Computed values

| formula | space group | system | theory | remark | interatomic distance for the most elongated Al–Al neighbor pair under 18% tensile strain [angstrom] | interatomic distance for the most elongated Al–Al neighbor pair under 21% tensile strain [angstrom] | interatomic distance for the most elongated Al–Al neighbor pair under 24% tensile strain [angstrom] | interatomic distance for the most elongated Al–Al neighbor pair under 27% tensile strain [angstrom] | interatomic distance for the most elongated Al–Al neighbor pair under 30% tensile strain [angstrom] | interatomic distance for the most elongated Al–Al neighbor pair under 33% tensile strain [angstrom] |
|---|---|---|---|---|---|---|---|---|---|---|
| Al | Fm-3m, no. 225 | under uniaxial strain perpendicular to (110), in-plane lattice parameters fixed | r²SCAN | past the first instability in r2SCAN | 3.328 | 3.412 | 3.497 | 3.581 | 3.666 | 3.751 |